Calculations on wurtzite AlN with O on 6.25% of the anion sites and compensating vacancies on 2.08% of the cation sites ((0001) film at -1% biaxial strain, Al47N45O3 cell) with r²SCAN+rVV10 yield a V/N$_{cation}$ of 20.40 Å^3, an axial ratio c/a of 1.624, a mean wurtzite u value of 0.3796 and an in-plane film stress, averaged over the two in-plane directions (tensile > 0) of -4.9 GPa. Calculations on one N atom replacing one O atom in amorphous In-Ga-Zn oxide (In:Ga:Zn atomic ratio 3:2:1) (original local environment of the O site: 1 Ga at 1.87 Å, 2 Zn at 2.04 and 2.09 Å, 1 In at 2.10 Å) with HISS (remark: a learned potential made the glass; not checked against measurements, and a related check on crystals missed; one site in one model; includes a lasting rearrangement of the glass) yield a transition level (-1/+1) below E$_{c}$ of 1.61 eV and a transition level (-1/+1) above E$_{v}$ of 1.84 eV. With ωB97M-V//ωB97X-D3(BJ), we obtain for the gas-phase dissociative ionization e⁻ + SiH3(hmds) → SiH3 + hmds⁺ (rearranged) + 2 e⁻ (hmds: bis(trimethylsilyl)amido) (remark: not checked against measurements) a thermochemical threshold at 0 K of 10.19 eV. With r2SCAN meta-GGA, we obtain for the coherent twin interface on the (111) plane in Si (silicon) (space group Fd-3m, cubic) (2×10²⁰ h⁺/cm³ in the valence band) (remark: not checked against measurements) a fault energy per unit area of 17.6 mJ/m². Calculations on the etch step (*O)3Si(NH2) + HF(g) + H2O(g) → (*O)3SiF + H2O(g) + NH3(g) (HF replacing NH2, with H2O as the proton's relay) on (101) surface of α-cristobalite SiO$_{2}$ with a single-silanol density of 4.9 nm⁻² (computational cell spanning 1.63 nm² in the surface plane) with HSE06-D3(BJ)//r²SCAN+rVV10 with a ωB97M-V cluster correction (remark: r2SCAN+rVV10 missed its lab check on barriers) yield a forward barrier from the adsorbed state of 0.57 eV, a ΔE‡ measured from the separated reactants of -0.66 eV, a reverse barrier from the adsorbed products of 1.11 eV and an effective barrier (largest energy rise from an earlier to a later state along the pathway, including desorption) of 1.19 eV. With r²SCAN+rVV10 with HSE06 band edges, we obtain for a Cl interstitial defect (Cl$_\text{i}$) in ZnTe (zinc telluride) (space group F-43m, cubic) (remark: a lower state may be missing) a most positive thermodynamically stable charge state of 1 e and a minimum stable charge q$_{min}$ of -1 e. Calculations on HCl/m-ZrO$_{2}$(-111) at a coverage of 6.8 HCl per nm², starting from the clean surface (simulation cell with a 1.33 nm² cross-section parallel to the surface) with r²SCAN+rVV10 (remark: a rebuilt layer, which a real surface needn't reach) yield a mean Bader charge of added Cl bonded to 1 Zr of -0.67 e and a mean Cl-Zr bond length for added Cl bonded to 1 Zr of 2.558 angstrom. With HSE06-D3//r²SCAN+rVV10, we obtain for SiMe3(OMe) adsorbed on Si0.5Ge0.5(100)-(2×1), with one H on each dimer atom (coverage 0.82 × 10¹⁴ cm⁻², molecular state) (remark: not checked against measurements; one random arrangement of the alloy) an E$_{ad}$ (negative values indicate attraction to the surface) of -0.49 eV. With r²SCAN+rVV10, we obtain for a 3-layer stack of GaSe in AbbA CaaC AbbA stacking (sites lettered from the bottom, anions in capitals) (remark: not checked against measurements) a VBM relative to the vacuum level above (at 0.11 of the way from Γ to K) of -5.581 eV, a contribution of layer 1 from the bottom to the valence band maximum of 25 %, a contribution of layer 2 from the bottom to the valence band maximum of 50 %, a contribution of layer 3 from the bottom to the valence band maximum of 25 %, a CBM energy at the Γ point referenced to the top-surface vacuum level of -3.752 eV and a CBM weight on layer 1 from the bottom of 29 %. With optB88-vdW//rev-vdW-DF2, we obtain for CHOH adsorbed on the Mo(110) surface precovered with 5.3 × 10^14 Cl atoms/cm² (1.12 nm² of surface per periodic cell) (remark: the same calculation in rev-vdW-DF2 missed its lab check on clean surfaces) a formation energy relative to CH$_{4}$(g), H$_{2}$O(g) and H$_{2}$(g) of 1.42 eV. With harmonic transition-state theory on RPBE//rev-vdW-DF2, we obtain for the Ir(111) surface reaction H* + AlF* → HF* + Al* (remark: a lower minimum lies just before the saddle; no saddle was found on the path) a base-10 logarithm of the per-site forward rate constant in s⁻¹ at 200 °C and unit coverages of -11.5, a base-10 logarithm of the per-site forward rate constant in s⁻¹ at 300 °C and unit coverages of -6.8 and a base-10 logarithm of the per-site forward rate constant in s⁻¹ at 400 °C and unit coverages of -3.6. Calculations on the aqueous cleavage of the Si-Si bond of SiH2(SiH3)-SiH3 (a cluster model of silicon) by NH2O⁻ (3 further explicit waters, etchant at 1 mol/L, associative path) with ωB97M-V/SMD//B3LYP-D4 (remark: this method missed its lab check) yield a ΔG‡ at 25 °C (maximum rise in G from the reactants or any prior minimum) of 62.6 kJ mol⁻¹, a common logarithm of the transition-state theory (TST) rate per bond per second in 1 molar etchant at 25 °C of 1.8 and a log_10 of the per-bond second-order Eyring rate constant (M⁻¹ s⁻¹) at 25 °C in the dilute limit of 1.8. With r²SCAN-D4//ωB97X-D3(BJ), we obtain for the gas-phase dissociation SiCpCl2 → SiCpCl + Cl (remark: not checked against measurements) a bond dissociation energy at 0 K of 2.76 eV. With rev-vdW-DF2, we obtain for WF4 adsorbed on W(110) (remark: this method missed its lab check) an adsorption energy, with more negative values meaning stronger binding of -4.34 eV and a ΔE$_{f}$ (vs. W(s), HF(g), H$_{2}$(g)) of -4.04 eV. Calculations on (ethylcyclopentadienyl)(pyrrolyl)ruthenium adsorbed on amorphous WO3 with 4.1 OH per nm² (a model of tungsten's native oxide) (1.46 nm² cell, gas at 10 Pa) with transition-state theory on rev-vdW-DF2//r²SCAN+rVV10 (remark: not checked against measurements; one patch of a glass that a learned potential made) yield a log10 θ$_{eq}$ of the intact molecule at 250 °C, neglecting reactions of -3.1. With transition-state theory on HSE06-D3(BJ)//r²SCAN+rVV10, we obtain for the reaction SiH2Cl* → SiH2* + Cl* (decomposition of an adsorbed fragment; the group's Cl moves to a surface Si atom that is three or more bonds from its site, and its Si atom bonds to a surface Si atom that is two bonds from its site) at the two atoms of one dimer (Si-SiH2Cl and Si-Cl) on otherwise clean Si(001)-2×1 with one C atom in the nearest like top site not bonded to the site (cell cross-section 2.36 nm² parallel to the surface) (remark: r2SCAN+rVV10 missed its lab check on barriers; a state with two lone dangling bonds may have a lower, spin-polarized form) a log₁₀ of the first-order rate constant for barrier crossing at 400 °C, in s⁻¹ of 7.4, a log₁₀ of the first-order rate constant for barrier crossing at 600 °C, in s⁻¹ of 8.4, a log₁₀ of the first-order rate constant for barrier crossing at 800 °C, in s⁻¹ of 9.1 and a log₁₀ of the first-order rate constant for barrier crossing at 1000 °C, in s⁻¹ of 9.5. With RPBE//rev-vdW-DF2, we obtain for Co5B16 (space group Pmma) (remark: not checked against measurements) a free energy of formation at 200 °C from harmonic phonons of -0.153 eV atom⁻¹, a free energy of formation at 300 °C from harmonic phonons of -0.154 eV atom⁻¹ and a free energy of formation at 400 °C from harmonic phonons of -0.156 eV atom⁻¹. With r²SCAN + a Boltzmann size-effect model, we obtain for Au3In (space group Pmmn) ((100) top surface, current in that plane and perpendicular to [001], single crystal with fully diffuse surfaces, with the a axis shorter than b) (remark: not checked against measurements; its bulk resistivity comes from a calculation that missed its lab check) a film resistivity ρ at t = 5 nm, T = 295 K of 20.1 micro-ohm cm, a film resistivity ρ at t = 10 nm, T = 295 K of 16.5 micro-ohm cm and a film resistivity ρ at t = 20 nm, T = 295 K of 14.3 micro-ohm cm. Calculations on Cl⁻ production by DEA to gas-phase TaClBr with TaBr as the neutral fragment with ωB97M-V//ωB97X-D3(BJ) (remark: not checked against measurements; includes a large, rough spin-orbit shift; a ground state's spin is unsure) yield a thermochemical threshold at 0 K of 1.37 eV. With PBEsol + Kubo-Greenwood, we obtain for randomly placed Si atoms on Mo sites in Mo3Si (space group Pm-3n) (12.0 per 100 lattice sites, or 16% of the Mo sites, atoms at rest, averaged over directions) (remark: not checked against measurements) a residual resistivity ρ$_{0}$ of 118 micro-ohm cm and a specific residual resistivity of the defects ρ$_{0}$/c of 9.9 μΩ cm per % of sites. With ωB97X-D3(BJ), we obtain for the transition state of the gas-phase oxygen transfer Co(CO)2(NO) + N2O → CoO(CO)2(NO) + N2 (elementary step 1/2, S = 1 spin surface) (remark: spin-contaminated) a N-O bond length (bond that breaks during the reaction) of 1.34 angstrom, a Mayer bond order for the nitrogen–oxygen bond that undergoes cleavage in the reaction of 1.07, a d(Co–O) for the bond formed by the reaction of 1.99 angstrom and a Mayer bond index of the Co-O bond that the reaction creates of 0.53. With harmonic transition-state theory on optB88-vdW//rev-vdW-DF2, we obtain for the surface reaction RuH(PF$_{2}$)$_{2}$(PF$_{3}$)$_{2}$_ads → RuH(PF$_{2}$)$_{2}$(PF$_{3}$)_ads + PF$_{3}$_ads over Ru(0001) (remark: the same calculation in rev-vdW-DF2 missed its lab check on barriers; a bond is so stretched that an adsorbate may be little more than its pieces; the barrier may be far too high, as the path may not begin at the reactant's lowest pose; the path may not begin at the reactant's pose) a 200 °C forward rate constant, log10(k/s⁻¹) of 7.4, a 300 °C forward rate constant, log10(k/s⁻¹) of 8.2 and a 400 °C forward rate constant, log10(k/s⁻¹) of 8.8. Calculations on an In atom (bonded to 6 O at 2.11 to 2.29 Å) in non-crystalline In$_{2}$O$_{3}$ (non-defective cell, melt-quench realization 1) with HSE06 on r²SCAN geometries (remark: such values missed their lab check, which had only other elements; a learned potential made the glass; the sign means little, as η is near 1) yield a ¹¹⁵In quadrupolar coupling constant C_Q of -142 MHz. Calculations on h-zirconium ruthenium phosphide (space group P-62m, hexagonal) (cell and coordinates from the r²SCAN meta-GGA) with r²SCAN + Boltzmann transport with a constant relaxation time (remark: this method missed its lab check on Hall coefficients for a constant mean free path; a component's sign depends on the scattering that is assumed; so anisotropic that a polycrystal's value can lie far from the mean) yield a weak-field ordinary Hall coefficient at 295 K with the magnetic field along the a axis of -0.156 ×10⁻¹⁰ m³/C, a weak-field ordinary Hall constant at 295 K for a c-axis field (positive if hole-like) of 18.2 ×10⁻¹⁰ m³/C and an ordinary Hall effect (OHE) coefficient averaged over orientations at 295 K (weak field, negative for electrons) of 5.97 ×10⁻¹⁰ m³/C. With RPBE//rev-vdW-DF2, we obtain for Ni adlayer on the Si-terminated NiSi$_{2}$(111) surface (1.15 nm² of surface per periodic cell) (remark: not checked against measurements; the surface itself rearranges; lies above a mixture of thinner and denser layers in rev-vdW-DF2) an adsorbate formation energy averaged over the layer, 7.8 nm⁻², taking Ni(s) as the zero of energy for Ni of -0.29 eV and an adsorbate formation energy averaged over the layer, 10.4 nm⁻², taking Ni(s) as the zero of energy for Ni of -0.32 eV. Calculations on the reaction Ti-O + NH3 → Ti-NH2 + H-O of one molecule with one Ti-O bond in glassy TiO$_{2}$ (breaking one 1.92 Å bond, chosen for its low saddle-point energy, between an attacked Ti with 5 O ligands and a leaving O linking 3 Ti at 105° and 114° to the bond) with r²SCAN+rVV10 (remark: a learned potential made the glass; other bonds change too; the attacked bond doesn't fully break) yield a zero-point energy (ZPE) contribution to the transition state energy, referenced to the isolated molecule and the empty glass of 0.02 eV and a ZPE correction to ΔE$_{rxn}$ (relative to the separated gas molecule and glass) of 0.10 eV. Calculations on the Si-rich antiphase boundary on (0 0 1) with displacement vector 1/3[0 0 1] in C11b MoSi2 with r2SCAN meta-GGA yield an excess volume per area (against the perfect crystal with as many atoms) of -0.23 Å, a min. Si-Si interatomic distance, d$_{min}$ of 2.42 angstrom, a shortest Si–Mo interatomic distance of 2.55 angstrom and a min. Mo-Mo interatomic distance, d$_{min}$ of 3.20 angstrom. Calculations on HfCl$_{4}$ on the bare NiAl(110) surface (coverage 1.08 × 10¹⁴ cm⁻², molecular state) with rev-vdW-DF2 yield a shortest Hf_ads–Ni_surf bond distance of 2.41 angstrom. With r2SCAN meta-GGA, we obtain for the vacancy-As pair (V$_\text{N}$–As$_\text{N}$) in alpha-gallium nitride (ground-state structure at each charge state q) (remark: its two charges lie on unlike sites or axes; not checked against measurements) a donor level (0/+1) above E$_{v}$ of 2.07 eV, a ∂(ε(+1/0) − E$_{VBM}$)/∂P of -10 meV/GPa and a d[E$_{C}$ − ε(+1/0)]/dP of 46 meV/GPa. Calculations on the gas-phase reaction SbH2(SH) → SbH2 + SH with ωB97M-V//PBE0-D3(BJ) (remark: not checked against measurements) yield a reaction enthalpy for bond cleavage at 298 K of 247.3 kJ mol⁻¹, a Δ$_{r}$G (298 K, 1 bar) of 206 kJ mol⁻¹, a Δ$_{r}$G (500 K, 1 bar) of 178 kJ mol⁻¹ and a Δ$_{r}$G (700 K, 1 bar) of 151 kJ mol⁻¹. With rev-vdW-DF2, we obtain for Al(acac) adsorbed on Al-terminated θ-CuAl2(001) precovered with 10.9 O per nm² (1.46 nm² cell, acac: acetylacetonate) (remark: the surface itself rearranges; the layer rearranges into a lower form than its reference; may include a further rebuilding of the surface) a minimum Al-Al bond length between adsorbate and surface of 2.62 angstrom, a r$_{max}$(C–C), adsorbate-internal bonds of 1.49 angstrom, an Al-O bond length of the adsorbed species of 1.78 angstrom and a C-O bond length of the adsorbed species of 1.31 angstrom. Calculations on O$_{2}$-for-Se substitution in a free-standing octahedral (1T) PtSe$_{2}$ monolayer with HSE06 hybrid DFT (remark: such sites, shapes and spins missed their lab check) yield a net magnetic moment from spin at q = 0 of 0.0 Bohr magnetons and a net magnetic moment from spin at q = -1 of 1 Bohr magnetons.